Computed values

Q: What does r2SCAN+rVV10 on r2SCAN geometries give for one impact of a neutral 25 eV Ar atom on MoS2 (monolayer) (incident along the normal, on a line that passes 1.44 Å from S at the top and 1.89 Å from S at the top, slab at 0 K, at the moment of the greatest force on the projectile) (remark: not checked against measurements; one trajectory, not a mean)?
A: The potential energy with respect to the substrate at rest and the projectile at infinite separation is 10.07 eV.

Q: What does optB88-vdW//rev-vdW-DF2 give for the bond scission of adsorbed CHC(O)CHO that gives CHC(O)CO* and H* on copper (111) (remark: the same calculation in rev-vdW-DF2 missed its lab check)?
A: The energy barrier for the surface reaction from the adsorbed initial state is 1.12 eV.

Q: What does optB88-vdW//rev-vdW-DF2 give for the reaction (Cp)* + O* → cyclo[CCHCHCHCH]* + OH* on Ni(111) (remark: the same calculation in rev-vdW-DF2 missed its lab check)?
A: The barrier height from the separately adsorbed reactants is 1.58 eV.

Task: estimate the hybrid DFT (HSE06) result for Si_i in beta-Si3N4 (net spin 1 μB at charge +3 and 0 μB at charge +2, in a metastable form at charge +2) (remark: such values missed their lab check).
Answer: energy released on relaxing charge state +3 from the equilibrium geometry of charge state +2 to its own 1.10 eV, Huang–Rhys S of the final charge state +3 after a vertical transition at the geometry of charge state +2 19, effective mode energy in charge state +3, one-dimensional +3/+2 configuration coordinate 52 meV, energy released on relaxing charge state +2 from the equilibrium geometry of charge state +3 to its own 1.25 eV, Huang–Rhys S of the final charge state +2 after a vertical transition at the geometry of charge state +3 25 and effective mode energy in charge state +2, one-dimensional +3/+2 configuration coordinate 44 meV

Q: What does r2SCAN on r2SCAN+rVV10 geometries give for a surface Co atom (bonded to 9 Co, and to Si of the adsorbate; 0.1 Å below the adsorbate-free surface's top heavy atom) beside reacted SiCl4 (split into Cl2Si (on Co) and 2 × Cl (on Co)) on pristine Co(0001) (coverage 1.19 per nm²) (remark: other products may be lower)?
A: The ground-state partial charge on Co from Bader analysis is -0.34 e, the Q_Bader of Co (final state, incl. core-hole charge) is -0.35 e, the m_spin at the Co site (ground state) is 1.37 μB and the on-site spin magnetic moment μs of Co (XPS final state, with core hole) is 0.26 μB.

Task: estimate the RPBE on r2SCAN geometries result for Rh_Zr substitutional defect in amorphous Zr41Si11N48 (mean over sites) (remark: not checked against measurements; a learned potential made the glass).
Answer: substitution energy relative to bulk Rh and bulk Zr 2.60 eV

Task: estimate the BEEF-vdW on rescaled rev-vdW-DF2 geometries result for fluorine diffusion from below toward the Al(111) surface (2.0 F atoms/nm², from its most stable site up to 2.15 Å deep to that on the surface) (remark: not checked against measurements).
Answer: effective barrier for the overall process, ZPE not included 0.32 eV

Q: What does HSE06 on r2SCAN geometries give for an extra Ru atom in amorphous In2O3 (mean over cells' lowest sites) (remark: not checked against measurements; a learned potential made the glass; charge or spin leaves the guest in some cells; an electronic state is unsure; a charge between them is left out, as it didn't stay on the guest)?
A: The trap level Et − Ev (0/4+) is 2.00 eV.

Task: estimate the r2SCAN+rVV10 on r2SCAN geometries result for brittle cleavage along a (111) sheet of Li solutes occupying Rh lattice sites in Rh (space group Fm-3m) (4.0 Li per nm² or 1 per 4 primitive cells of the plane, neutral cell, cut between atomic planes 2.19 Å apart) (remark: not checked against measurements).
Answer: energy per unit cross-sectional area to cleave into two relaxed surfaces 5.01 J/m²

Q: What does r2SCAN+rVV10 on rescaled rev-vdW-DF2 geometries give for O-substituted ScSi(010) (Sc-terminated, one Sc → O, site depth 2.6 Å) (axes c < a < b, O relaxes off the site) (remark: the same calculation in rev-vdW-DF2 missed its lab check on pure metals)?
A: The substitution energy ΔE_sub (O reservoir: H2O gas minus H2, Sc reservoir: solid Sc) is 2.13 eV and the impurity segregation energy, E(this site) − E(same site type 4.8 Å deep) is -0.19 eV.

Q: What does scalar-relativistic r2SCAN give for an isolated pair of neutral Ba and Hg atoms (lowest electronic state found)?
A: The E(HOMO) at a distance of 0.9 Å is -2.49 eV, the E(HOMO) at a distance of 1 Å is -2.56 eV, the E(HOMO) at a distance of 1.1 Å is -2.90 eV, the E(HOMO) at a distance of 1.2 Å is -3.10 eV, the E(HOMO) at a distance of 1.3 Å is -3.17 eV and the E(HOMO) at a distance of 1.4 Å is -3.16 eV.

Task: estimate the optB88-vdW//rev-vdW-DF2 result for the elementary step *Ti(NH3)Cl → *Ti(HCl)(NH2) on the N/Ti-terminated (100) surface of TiN (remark: the same calculation in rev-vdW-DF2 missed its lab check).
Answer: energy barrier for the surface reaction from the adsorbed initial state 1.87 eV

Task: estimate the RPBE on r2SCAN geometries result for Cu diffusion by exchange with a vacancy in Ti2AlC (space group P63/mmc) (on Al's site, paired with a vacancy of Al) (remark: the same calculation in r2SCAN missed its lab check).
Answer: activation energy for diffusion with a frozen-in vacancy concentration 0.74 eV

Task: estimate the PBEsol on rescaled r2SCAN geometries result for F_i migration in Ti2N (space group P42/mnm) (remark: not checked against measurements).
Answer: Em (3D diffusion, without ZPE) 2.28 eV and Em for 3D diffusion (incl. r2SCAN ZPE) 2.31 eV

Task: estimate the RPBE on r2SCAN geometries result for Ir_Ag at the unstable stacking fault along the 1/6[11-2] slip path on (111) in Ag (space group Fm-3m) (remark: not checked against measurements).
Answer: ΔE_seg (site adjacent to the fault plane, nearest position, negative = segregation favored) 0.069 eV and ΔE_seg (most favorable site near the fault, negative = segregation favored) -0.001 eV

Q: What does r2SCAN+rVV10 give for one nickel atom on an unsupported hexagonal BN monolayer with a 21.8° tilt boundary of five- and seven-membered rings, with B-B bonds (where it lands from above, in a periodic sheet of 96 atoms) (remark: the cell has a second, opposite boundary)?
A: The HOMO energy referenced to vacuum at the atom-bearing face is -4.05 eV and the lowest unoccupied eigenvalue aligned to the electrostatic vacuum potential on the atom's side is -2.63 eV.